DFT results

- amorphous In-Zn oxide (In:Zn = 1:3), Zn atom (bonded to 4 O; 3.33 Å from the defect) at interstitial H (charge -1; as a hydroxyl; nearest metals Zn at 2.5 Å, In at 2.5 Å, Zn at 2.6 Å, In at 2.7 Å and Zn at 2.7 Å): HSE06 on r2SCAN geometries (remark: such values missed their lab check; a learned potential made the glass; it may ionize in a larger cell; metals trap two of the electrons, and in HSE06 such forms are almost never as stable as charge +1) quadrupole coupling C_Q of ⁶⁷Zn 20.4 MHz
- amorphous In-Zn oxide (In:Zn = 1:2), Zn atom (bonded to 4 O; 2.49 Å from the defect) at an O vacancy holding two H (charge +2; as one H on metal and a hydroxyl; the missing O was bonded to 1 In and 3 Zn; nearest metals Zn at 1.7 Å, In at 1.9 Å, Zn at 2.2 Å, Zn at 2.7 Å and In at 3.3 Å): DFT (r2SCAN) (remark: such values missed their lab check; a learned potential made the glass) quadrupole coupling C_Q of ⁶⁷Zn 33.7 MHz, field-gradient asymmetry η 0.76
- amorphous Ga-Zn-O with Ga:Zn = 2:1, Zn atom (bonded to 4 O; to 5 O without the defect; 3.13 Å from the defect) at an O vacancy with one H 3.0 Å away (charge -1; as H on metal; the missing O was bonded to 2 Ga and 2 Zn; the metals nearest to the vacant site are Ga at 1.1 Å, Ga at 1.7 Å, Zn at 2.5 Å, Ga at 3.2 Å and Zn at 3.4 Å): DFT (r2SCAN) (remark: such values missed their lab check; a learned potential made the glass; metals trap two of the electrons; includes a lasting rearrangement of the glass) quadrupole coupling C_Q of ⁶⁷Zn -12.2 MHz, field-gradient asymmetry η 0.69
- amorphous In-Zn-O with In:Zn = 1:5, Zn atom (bonded to 4 O; 2.93 Å from the defect) at interstitial H (charge -1; as a hydroxyl; nearest metals Zn at 2.4 Å, Zn at 2.6 Å, Zn at 2.7 Å, Zn at 2.9 Å and Zn at 3.0 Å): DFT (r2SCAN) (remark: such values missed their lab check; a learned potential made the glass; it may ionize in a larger cell; metals trap two of the electrons, and in HSE06 such forms are almost never as stable as charge +1) quadrupole coupling C_Q of ⁶⁷Zn -26.2 MHz, field-gradient asymmetry η 0.47